Crystal & Symmetry & System & Functional & Result \\
\hline
CaMgTe2Se8 & I-4 & - & MS2 & density of states N(E) averaged over approximately EF ± 0.4 eV 0.428 states/eV per atom \\
Au3Cu5Sn8 & Pm & - & BLYP & density of states N(E) averaged over approximately EF ± 0.4 eV 0.324 states/eV per atom \\
W3TaS2Se6 & Pm & - & GFN1-xTB (tight binding) & density of states N(E) averaged over approximately EF ± 0.4 eV 0.287 states/eV per atom \\
W₂MoReS₈ & P6̄m2 & +4.5% shear deformation between [11̄00] and [0001] & DFT-r2SCAN & density of states N(E) averaged over approximately EF ± 0.4 eV 0.206 states/eV per atom; spin polarization P close to the Fermi level 45.86 %; max. atomic spin moment ms 0.729 μB \\